Computed values

A-site-ordered perovskite LuFe4Cu3O12, neutral Fe vacancy defect, 40-atom cell / hybrid DFT (HSE06) (remark: doubtful) / net spin moment of the cell 20.25 μB / largest spin moment on one atom 4.056 μB
NbBr2I2 (#71), Te-for-I substitution (site 1 of 2), 1 in 16 / r2SCAN+D3(BJ) / net spin moment of the cell 1 μB / largest spin moment on one atom 0.387 μB
FrLiWO4 (#82), neutral Fr vacancy defect, 28-atom cell / DFT (r2SCAN) / net spin moment of the cell 1 μB / largest spin moment on one atom 0.081 μB
TaVFe4 (F-43m), neutral Ta vacancy, 24-atom cell / DFT (LDA) (remark: doubtful: the result may owe much to the strain of another method's geometry) / net spin moment of the cell 17.36 μB / largest spin moment on one atom 1.432 μB